Relaxed structures from a DFT study of the aqueous cleavage of the Si-H bond of Si(SiH3)2(OH)-H (a cluster model of silicon) by HF with H3O⁺; 3 further explicit waters, its parts already together

They can include metastable forms and fragments. Learned potentials proposed many of the starting structures.

The reactants' complex (1 F, 18 H, 5 O and 3 Si atoms, charge +1, singlet), relaxed in B3LYP-D4 in a continuum of water:
27
pbc="F F F"
O -0.433 0.26 -0.167
Si -1.201 -0.082 -1.63
Si -1.466 -2.41 -1.84
Si 0.188 0.826 -3.29
H -2.536 0.579 -1.653
F 1.309 2.344 2.84
O 1.171 -0.23 2.92
O 0.634 2.633 0.576
O -1.325 -0.658 2.236
O 2.071 -0.683 0.606
H -0.845 -0.077 0.67
H -2.168 -2.734 -3.11
H -2.257 -2.951 -0.702
H -0.134 -3.071 -1.846
H -0.422 0.6 -4.626
H 0.369 2.287 -3.08
H 1.52 0.169 -3.249
H 1.024 2.492 1.828
H 0.188 -0.424 2.78
H 1.248 0.769 2.995
H 1.618 -0.477 2.007
H 0.241 1.776 0.26
H 1.4 2.802 0.002
H -1.635 -1.578 2.265
H -2.009 -0.135 2.686
H 2.198 -1.621 0.39
H 1.251 -0.409 0.135

The products' complex (1 F, 18 H, 5 O and 3 Si atoms, charge +1, singlet), relaxed in B3LYP-D4 in a continuum of water:
27
pbc="F F F"
O -0.787 -1.04 -0.024
Si 0.608 -1.009 -0.903
Si 0.052 -1.583 -3.114
Si 2.328 -2.194 0.189
H -1.406 2.758 -2.509
F 1.117 0.565 -0.954
O -2.46 1.192 0.092
O 1.237 2.454 1.182
O -1.015 1.698 2.134
O -0.559 -0.843 2.686
H -0.726 -1.059 0.966
H -0.357 -3.01 -3.159
H 1.231 -1.382 -3.995
H -1.07 -0.73 -3.583
H 1.983 -3.638 0.228
H 2.471 -1.684 1.578
H 3.61 -2.014 -0.539
H 0.324 -1.065 3.027
H 1.258 3.378 0.884
H -2.296 1.793 -0.653
H -0.837 0.762 2.461
H -1.991 0.36 -0.144
H 1.337 1.918 0.373
H -0.117 2.051 1.774
H -1.115 2.056 -2.566
H -1.633 1.579 1.311
H -1.188 -1.312 3.258

The reactants' complex (1 F, 18 H, 5 O and 3 Si atoms, charge +1, singlet), relaxed in B3LYP-D4 in a continuum of water:
27
pbc="F F F"
O -1.284 1.07 0.016
Si -0.282 -0.174 -0.736
Si 1.717 0.966 -1.217
Si -1.51 -0.853 -2.62
H -0.202 -1.201 0.322
F 1.623 -2.073 -1.377
O -0.137 1.699 2.211
O 2.517 -2.332 0.86
O 1.887 -0.333 2.57
O -3.789 0.972 0.016
H -0.926 1.412 0.914
H 2.089 0.729 -2.634
H 2.826 0.536 -0.333
H 1.486 2.423 -1.026
H -0.686 -1.783 -3.43
H -2.767 -1.529 -2.208
H -1.845 0.346 -3.43
H -0.709 1.676 2.997
H 1.207 0.355 2.416
H 0.263 2.586 2.211
H -4.146 1.175 -0.865
H 2.187 -3.141 1.283
H 1.994 -2.202 -0.437
H -2.332 1.02 0.025
H 2.243 -1.582 1.457
H -4.117 0.081 0.225
H 2.693 0.159 2.789

An intermediate (1 F, 18 H, 5 O and 3 Si atoms, charge +1, singlet), relaxed in B3LYP-D4 in a continuum of water:
27
pbc="F F F"
O -0.989 0.046 -0.71
Si -0.339 -1.593 -0.486
Si 1.646 -2.216 -1.58
Si -1.374 -3.132 0.959
H -1.202 -2.053 -1.687
F 0.551 -0.818 0.892
O 2.446 1.001 0.544
O -1.866 1.44 1.191
O 0.741 2.044 -0.965
O -0.59 3.645 0.693
H -1.639 0.072 -1.431
H 1.475 -3.578 -2.163
H 1.911 -1.295 -2.725
H 2.886 -2.236 -0.752
H -1.508 -4.446 0.265
H -0.694 -3.381 2.262
H -2.762 -2.681 1.28
H 1.87 0.23 0.773
H 3.231 0.63 0.109
H 1.538 1.672 -0.384
H -1.134 4.371 0.343
H -1.398 2.338 1.087
H -1.511 0.815 0.423
H 0.297 2.755 -0.414
H 0.08 1.283 -0.99
H -1.602 1.058 2.049
H -0.064 4.03 1.416

An intermediate (1 F, 18 H, 5 O and 3 Si atoms, charge +1, singlet), relaxed in B3LYP-D4 in a continuum of water:
27
pbc="F F F"
O -1.485 2.101 1.381
Si 0.245 0.462 1.022
Si 0.844 1.942 -0.699
Si -1.659 -0.878 0.726
H 0.509 0.929 2.399
F 1.502 -0.703 0.914
O -0.314 4.34 2.365
O 0.547 -4.473 -0.74
O 1.638 -2.231 -1.251
O -0.067 -0.899 -2.586
H -2.049 2.384 0.644
H -0.324 2.227 -1.571
H 1.939 1.381 -1.535
H 1.314 3.23 -0.121
H -1.282 -2.243 0.272
H -2.41 -1.005 2.004
H -2.56 -0.274 -0.289
H 1.701 -1.718 -0.406
H 0.568 4.392 1.961
H -1.1 2.935 1.759
H -0.143 4.294 3.319
H 1.123 -5.094 -0.262
H -0.213 -4.327 -0.153
H 1.219 -3.149 -1.024
H 0.961 -1.716 -1.841
H -0.8 -1.446 -2.914
H 0.296 -0.461 -3.373
